Calculated properties

K4PaU3O12 (potassium protactinium uranium oxide) in Im-3m, No. 229 was studied in r2SCAN+U, where its theoretical band gap equals 2.51 eV. SrCaSe2 in P4/mmm was studied in r2SCAN+rVV10, where its theoretical band gap equals 2.52 eV. Ta2Co2GaSb (tantalum cobalt gallium antimonide) in I-42d, No. 122 was studied in DFT (r2SCAN), where its theoretical band gap equals 1.19 eV. Within hybrid DFT (HSE06), Tl2WI2Cl4 in C2/m is found to have a theoretical band gap of 1.15 eV. O2SSrZr in P4mm, No. 99 was studied in hybrid DFT (HSE06), where its theoretical band gap equals 4.17 eV. Co2PuI8 (cobalt plutonium iodide) in P-1, No. 2 was studied in r2SCAN+U+rVV10, where its theoretical band gap equals 0.00 eV. Within hybrid DFT (HSE06), Bi3PS3 in P21/m, No. 11 is found to have a theoretical band gap of 0.82 eV. Within DFT (r2SCAN), Sr13Ir2 intermetallic in P-1, No. 2 is found to have a theoretical band gap of 0.00 eV. Within hybrid DFT (HSE06), Pt2SnO6 (platinum tin oxide) in C2/m, No. 12 is found to have a theoretical band gap of 3.26 eV. Mg5NbIr6 intermetallic in Immm, No. 71 was studied in DFT (r2SCAN), where its theoretical band gap equals 0.00 eV. Ba3Fe2MoO9 in P-3m1 was studied in hybrid DFT (HSE06), where its theoretical band gap equals 3.27 eV. BaY2PdSe4 in Cmcm was studied in hybrid DFT (HSE06), where its theoretical band gap equals 1.11 eV. Nb2Zn in P42/mnm was studied in DFT (r2SCAN), where its theoretical band gap equals 0.00 eV. C24H24Cl6Cu2N4O8 in P-1 was studied in hybrid DFT (HSE06), where its theoretical band gap equals 3.81 eV. H4Pr2S in R-3m, No. 166 was studied in DFT (r2SCAN) (remark: 4f levels left out), where its theoretical band gap equals 1.73 eV. Tl3AgPu2O9 (thallium silver plutonium oxide) in P-3m1, No. 164 was studied in r2SCAN+U, where its theoretical band gap equals 1.24 eV. Sb16Se3 in R-3m, No. 166 was studied in r2SCAN+rVV10, where its theoretical band gap equals 0.00 eV. Within hybrid DFT (HSE06), LiSrWF8 (lithium strontium tungsten fluoride) in I-4, No. 82 is found to have a theoretical band gap of 3.48 eV. TaN (tantalum nitride) in P-62m, No. 189 was studied in DFT (r2SCAN), where its theoretical band gap equals 0.00 eV. In the lab, TaN (P-62m) shows a band gap of 0 eV (ε, hexagonal, a metal, no gap). Within hybrid DFT (HSE06), As6Be2Ca3O20Si2Ti in P-3c1, No. 165 is found to have a theoretical band gap of 3.97 eV. Within hybrid DFT (HSE06), YInTe2 in Pmmn is found to have a theoretical band gap of 0.33 eV. Within hybrid DFT (HSE06), LiYO2 in Pnma is found to have a theoretical band gap of 6.35 eV. TlRhPaS3 (thallium rhodium protactinium sulfide) in Cmcm, No. 63 was studied in DFT (r2SCAN), where its theoretical band gap equals 0.00 eV. Within hybrid DFT (HSE06), ZnAl10O16 (zinc aluminum oxide) in R3m, No. 160 is found to have a theoretical band gap of 6.41 eV.